{"compound": "CsMg2Cd2As3", "space_group": "Pmmm", "method": "PET-MAD-S 1.6 (machine-learned potential)", "remark": "without LO-TO splitting", "maximum zone-center phonon frequency (no LO-TO splitting) [cm^-1]": 268}
{"compound": "hexagonal InScS2", "space_group": "P63/mmc", "system": "ε_biax = +0.5% in the (10-10) plane", "method": "DD-r²SCANH+SOC", "computed minimum direct energy gap [eV]": 2.359}
{"compound": "NiWO4", "space_group": "P2/c", "system": "spins parallel", "method": "PBEsol+U", "remark": "doubtful: the cell isn't fully relaxed", "total magnetic moment per atom [Bohr magnetons per atom]": 0.33}
{"compound": "cubic ZnKRbSe", "space_group": "F-43m", "method": "PBEsol", "E_form [eV/atom]": -0.48}